DFT results

[HSE] As1 Cd2 Cs4 Mg2 Sb3 (space group Fmm2) (remark: doubtful: it includes the strain energy of another functional's geometry): energy of mixing from Cs2MgCdAs2 and Cs2MgCdSb2 in the P-4m2 structure = 7.349 meV/atom